compound & symmetry & system & theory & remark & result & experiment \\
\hline
ordered AlP0.5Sb0.5 & Pmc21, no. 26 & +1% biaxial strain in the (001) plane & DFT-PBEsol & without LO-TO splitting & top zone-centre optical mode 414 cm⁻¹ & - \\
Cd6Te5Se & P31m, no. 157 & - & PET-MAD-S 1.6 (machine-learned potential) & - & modulus of rigidity (Hill average) 12.91 GPa; Young's modulus (Voigt–Reuss–Hill average) 34.90 GPa; highest phonon frequency at q = 0 for the cell used in the calculation 168.7 cm⁻¹; energy relative to the composition-weighted average of CdSe and CdTe in their P63mc forms 4.949 meV/atom; isotropic Poisson ratio (VRH) 0.351; longitudinal sound velocity vl (polycrystalline) 3.160 km/s & - \\
MgYAu2 & P63/mmc, no. 194 & - & r²SCAN+SOC & - & formation energy -0.86 eV per atom & - \\
Sr2WO5 & C2/c, no. 15 & -1.2% biaxial strain in the (001) plane & DFT-r2SCAN & - & average volume per atom 14.4 A^3/atom & - \\
ScSnTe & P4/nmm, no. 129 & at 2 GPa & r²SCAN+SOC & - & density of states within about 0.2 eV of the Fermi energy 0.458 states/eV per atom & - \\
Ir6Zn3AlGa2 & Immm, no. 71 & - & MS-B86bl & - & formation energy -0.41 eV per atom & - \\
Sn2PbO6 & Cm, no. 8 & - & WC & - & average volume per atom 13.6 A^3/atom & - \\
hcp Cu & P63/mmc, no. 194 & - & DFT-r2SCAN & - & theoretical density 9.180 g/cm3; mean nearest-neighbour distance 2.533 Å; unit cell dimension a 2.534 Å; c 4.135 Å; average nearest-neighbor distance at the 12-coordinate Cu site 2.533 Å & Cu (fcc, Fm-3m): density 8.9 g/cm³ (298 K) \\
BaTiN2 & I-42d, no. 122 & - & SOGGA & - & formation energy -1.33 eV per atom & - \\
ordered BaS0.5Te0.5 & P4/mmm, no. 123 & - & vdW-DF-C09 & - & average volume per atom 37.0 A^3/atom & - \\
MgNi5 & Cmmm, no. 65 & - & DFT (LDA) & - & density of states within about 0.2 eV of the Fermi energy 1.399 states/eV per atom; spin polarization P close to the Fermi level -61.45 %; largest atomic spin magnetic moment 0.414 μ_B & - \\
NbV3Ni8 & Immm, no. 71 & +0.5% biaxial strain in the (001) plane & DFT-PBEsol & without LO-TO splitting & top zone-centre optical mode 286 cm⁻¹ & - \\
Ba2SiF8 & C2/m, no. 12 & - & DFT-r2SCAN & - & formation energy -3.87 eV per atom & - \\
Hf3NbBi2P2 & P3m1, no. 156 & on the lattice of Hf3ZrBi2P2 & DFT-PBEsol & without LO-TO splitting & top zone-centre optical mode 393 cm⁻¹ & - \\
BaTa2As2O11 & R-3m, no. 166 & -1.2% biaxial strain in the (11-20) plane & GW (G0W0@HSE06) & - & computed direct band gap 5.269 eV & - \\
CdPb4S2Se3 & Imm2, no. 44 & - & DFT-PBEsol & without LO-TO splitting & top zone-centre optical mode 231 cm⁻¹ & - \\